DFT results

Calculations on Ta2Se3(10-1) grown on calcium oxide (100) with r2SCAN+rVV10 (remark: this method failed a lab check: work of separation) yield a work of separation of 0.504 J/m².